Calculated properties

| crystal | symmetry | system | method | remark | result |
|---|---|---|---|---|---|
| Cs2NaInBr2Cl4 | I4/mmm | - | r²SCAN | doubtful | directionally averaged hole effective mass (harmonic mean) 1.466 m_0 |
| In2Ga5As7 | R3m | - | r²SCAN | - | formation energy per atom -0.4 eV/atom |
| CsRb2ReO4 | I-4 | - | r²SCAN | - | lowest zone-centre optic mode frequency (negative when imaginary) 53.81 1/cm; orientationally averaged electronic relative permittivity ε_r,∞ 3.053; long-wavelength index of refraction (isotropic average) 1.747; signed birefringence (n_ε − n_ω) -0.049 |
| SrPb2SiCl2 | Immm | - | r2SCAN+rVV10 | - | length of lattice vector a 4.244 Å; lattice constant b 6.465 Å; c lattice constant 13.48 Å; crystal density 5.397 g/cm3; average distance from each atom to its closest neighbor 2.840 Å |
| MgSc2Zr | P4mm | - | GGA-PBEsol | - | electron-phonon resistivity at 300 K 58 micro-ohm cm |
| BeO | P42/mnm | +1% uniaxial strain along [110] | GGA-PBEsol | - | strain energy 0.744 meV per atom; uniaxial normal stress (compression negative) 3.342 GPa |
| ScPt2In | P4/mmm | - | optB88-vdW | - | average DOS within approximately ±0.2 eV of the Fermi level 0.500 states/eV per atom |
| V5Cu | Cmmm | - | optB88-vdW | - | cell volume per atom 13 Å³/atom |